Compound & System & Method & Remark & Result \\
\hline
Sn at the Σ3 (111)[1-10] symmetric tilt grain boundary in fcc Ir & one solute atom per 0.77 nm² & DFT (r2SCAN) & only its sign was checked against measurements & Rice-Wang change in the work of separation per solute atom (negative if embrittling) (solute at its most stable site on either fracture surface) -1.99 eV; change in the work of separation per area (solute at its most stable site on either fracture surface) -0.42 J/m² \\
Mn solute at the Σ13 (431)/[$\bar{1}$11] symmetrical tilt grain boundary of bcc Mo & one impurity atom per 1.01 nm² & DFT (PBEsol) & only its sign in r2SCAN was checked against measurements & Rice-Wang change in the work of separation per solute atom (negative if embrittling) (solute at its most stable site on either fracture surface) 0.21 eV \\